Calculated properties

In3SCl7 [P3m1, No. 156] by r2SCAN+rVV10 -> Vzz at the In nucleus -3.32 ×10²¹ V/m², η of the EFG at In 0.19, In quadrupolar coupling magnitude 62.0 MHz, highest zero-field quadrupole resonance frequency of the In nuclei 10.3 MHz, Vzz at the S nucleus -3.62 ×10²¹ V/m², η of the EFG at S 0.00